compound & system & theory & remark & ¹⁷O isotropic hyperfine coupling constant [MHz] & ¹⁷O hyperfine principal value (smallest in magnitude) [MHz] & principal value of A(¹⁷O) with the second-largest magnitude [MHz] & ¹⁷O hyperfine principal value (largest in magnitude) [MHz] \\
\hline
amorphous Ga2O3 & O atom (neighbours Ga at 1.83 Å (which has 4 O), Ga at 1.85 Å (4 O), Ga at 1.99 Å (4 O); 2.99 Å from the defect) at an O vacancy holding one H (charge 0; as H on metal; the missing O was bonded to 3 Ga; nearest metals Ga at 1.9 Å, Ga at 2.0 Å, Ga at 2.4 Å, Ga at 3.4 Å and Ga at 3.6 Å) & LAK on r2SCAN geometries & not checked against measurements; a learned potential made the glass; it may ionize in a larger cell; this form is never the stable one in HSE06 & -189 & -183 & -183 & -200 \\
In-Ga-Zn oxide (amorphous, 1:1:4 metal atomic ratio) & O atom (neighbours Zn at 1.95 Å (which has 4 O), Zn at 1.98 Å (5 O), Zn at 2.03 Å (5 O), Zn at 2.12 Å (4 O); 2.5 Å from the defect) at interstitial H (charge 0; as H on metal; nearest metals Zn at 1.7 Å, Zn at 2.0 Å, Zn at 3.0 Å, Zn at 3.2 Å and In at 3.3 Å) & r²SCAN & a learned potential made the glass; the structure isn't a minimum in HSE06; this form is never the stable one in HSE06 & -36.2 & -8.8 & -8.9 & -90.8 \\
a-GaZnO (Ga:Zn = 1:5) & O atom (neighbours Zn at 1.87 Å (which has 2 O), Zn at 2.01 Å (4 O), Zn at 2.05 Å (4 O), Zn at 2.12 Å (4 O); 3.01 Å from the defect) at an O vacancy (charge +1; the missing O was bonded to 4 Zn; nearest metals Zn at 1.7 Å, Zn at 1.9 Å, Zn at 2.1 Å, Zn at 2.5 Å and Zn at 3.4 Å) & r²SCAN & not checked against measurements; a learned potential made the glass; this form is never the stable one in HSE06 & -19.2 & -9.5 & -9.7 & -38.3 \\
amorphous In-Ga-Zn oxide (In:Ga:Zn = 1:3:2) & O atom (neighbours Ga at 1.82 Å (which has 4 O), Zn at 1.89 Å (4 O), Zn at 1.90 Å (4 O); 2.8 Å from the defect) at an O vacancy (charge +1; the missing O was bonded to 2 Ga and 2 Zn; nearest metals Zn at 1.6 Å, Ga at 1.8 Å, Ga at 2.3 Å, Zn at 2.4 Å and Ga at 3.4 Å) & LAK on r2SCAN geometries & not checked against measurements; a learned potential made the glass; this form is never the stable one in HSE06 & -41.9 & -31.1 & -31.3 & -63.2 \\
amorphous InGaZnO4 (cooled at 3 K/ps) & O atom (neighbours Ga at 1.90 Å (which has 3 O), Zn at 1.95 Å (4 O), Zn at 2.02 Å (4 O), Zn at 2.04 Å (4 O); 2.84 Å from the defect) at an O vacancy (charge +1; the missing O was bonded to 1 Ga and 3 Zn; nearest metals Ga at 1.8 Å, Zn at 2.1 Å, Zn at 2.9 Å, Zn at 3.1 Å and Ga at 3.3 Å) & LAK on r2SCAN geometries & not checked against measurements; a learned potential made the glass; it may ionize in a larger cell; this form is never the stable one in HSE06 & -68.4 & -56.6 & -56.9 & -91.7 \\
a-InGaO (In:Ga = 3:1) & O atom (neighbours Ga at 1.84 Å (which has 3 O), Ga at 1.91 Å (4 O), In at 2.27 Å (6 O); 2.16 Å from the defect) at an O vacancy (charge +1; the missing O was bonded to 1 In and 2 Ga; nearest metals Ga at 1.7 Å, Ga at 2.2 Å, In at 2.2 Å, In at 3.2 Å and Ga at 3.2 Å) & r²SCAN & not checked against measurements; a learned potential made the glass; this form is never the stable one in HSE06 & -54.5 & -41.7 & -42.2 & -79.7 \\
a-InZnO (In:Zn = 1:5) & O atom (neighbours Zn at 1.90 Å (which has 3 O), Zn at 2.04 Å (4 O), Zn at 2.07 Å (4 O), In at 2.25 Å (5 O); 2.16 Å from the defect) at an O vacancy (charge +1; the missing O was bonded to 4 Zn; nearest metals Zn at 1.9 Å, Zn at 1.9 Å, Zn at 2.0 Å, Zn at 2.1 Å and Zn at 3.5 Å) & LAK on r2SCAN geometries & not checked against measurements; a learned potential made the glass; it may ionize in a larger cell; this form is never the stable one in HSE06 & -43.8 & -36.7 & -37.1 & -57.6 \\
amorphous Ga-Zn oxide (Ga:Zn = 1:2) & O atom (neighbours Ga at 1.85 Å (which has 3 O), Ga at 1.92 Å (4 O), Ga at 1.94 Å (4 O); 2.56 Å from the defect) at an O vacancy (charge +1; the missing O was bonded to 1 Ga and 2 Zn; nearest metals Zn at 1.6 Å, Ga at 1.8 Å, Zn at 2.4 Å, Ga at 3.2 Å and Zn at 3.4 Å) & HSE06 on r2SCAN geometries & not checked against measurements; a learned potential made the glass; this form is never the stable one in HSE06 & -49.1 & -38.2 & -38.6 & -70.4 \\